DFT results

When a Ta atom (bonded to 5 N at 1.98 to 2.40 Å and 1 O at 2.23 Å; 2.0 Å from the defect's centre; in the electrode's outer plane) at an O vacancy (2.0 Å into the amorphous HfO2 from the electrode's outer plane) in a stack of metal-insulator-metal stack (amorphous HfO2, TaN(001) electrodes, O excess of 4.8 atoms/nm²) is calculated with r²SCAN ΔSCF (remark: atoms' shifts narrowly missed their lab check; one small model of the interface; the stack has a lower, rebuilt form; includes a wider rearrangement of the stack; atoms move off their sites; a lower structure may be missing), the Ta 4f chemical shift relative to the same atom in the absence of the defect is 0.04 eV. When a Ta interstitial defect in monoclinic HfO2 [P21/c] (charge -1, atom: Ta with 6 O at 2.09 to 2.34 Å and 4 Hf at 2.61 to 2.85 Å, part of the defect) is calculated with HSE06 ΔSCF on r²SCAN geometries (remark: such values missed their lab check, which had only other elements; the frozen core may make Ta's shifts 10 to 20% too large), the ΔE_B(Ta 4f) relative to Ta_Hf (q = +1) is -6.33 eV. When a Ta atom (bonded to 6 O at 1.90 to 2.15 Å and 1 N at 2.81 Å; 2.7 Å into the amorphous Ta2O5 from the electrode's outer plane) in a stack of metal-insulator-metal stack (amorphous Ta2O5, TiN(001) electrodes, O excess of 5.2 atoms/nm²) is calculated with r²SCAN ΔSCF (remark: atoms' shifts narrowly missed their lab check; one small model of the interface; the shift's zero is unsure by a few tenths of an eV), the core-level shift (CLS) of Ta 4f from its mean binding energy in amorphous Ta2O5 between 3 and 5.5 Å from the metal is -0.18 eV. When Ta on Sn's site next to Zn on Sn's site in rutile SnO2 [P42/mnm] (charge -1, atom: Ta with 6 O at 1.88 to 2.10 Å, part of the defect) is calculated with HSE06 ΔSCF on r²SCAN geometries (remark: such values missed their lab check, which had only other elements; the frozen core may make Ta's shifts 10 to 20% too large), the ΔE_B(Ta 4f) relative to Ta_Sn (q = +1) is -1.24 eV.